{"formula": "tetragonal Ti2N", "sg": "P4_2/mnm", "case": "substitutional Ta on the Ti site (TaTi)", "xc": "PBEsol on r²SCAN geometries", "remark": "not checked against measurements", "dissolution energy of Ta with elemental bulk Ta and Ti as reference states [eV]": 0.66}
{"formula": "WSi2", "sg": "I4/mmm", "case": "Cu on W's site", "xc": "RPBE on r²SCAN geometries", "remark": "not checked against measurements; may not be converged with the cell's size", "dissolution energy of Cu with elemental bulk Cu and W as reference states [eV]": 2.72}
{"formula": "tetragonal Ru2Al3", "sg": "I4/mmm", "case": "one O atom captured by the Ru monovacancy, O coordination: 5 Al, incl. E_f(V_Ru) vs. elemental Ru, O source: O2 gas", "xc": "r²SCAN+rVV10 on rescaled r²SCAN geometries", "remark": "not checked against measurements", "energy of solution ΔE_sol (ZPE not included) [eV]": -1.26, "ZPE-corrected solution energy (ZPE from r2SCAN) [eV]": -1.23}
{"formula": "cubic NiAl", "sg": "Pm-3m", "case": "substitutional Pd on the Ni site (PdNi), chemical-potential range limited by precipitation of the pure elements or by vacancies forming spontaneously, without other compounds as competing phases", "xc": "r2SCAN", "remark": "not checked against measurements", "Pd impurity formation energy in the Ni-rich limit, referenced to bulk Pd [eV]": -0.19, "Pd impurity formation energy in the Al-rich limit, referenced to bulk Pd [eV]": -1.24}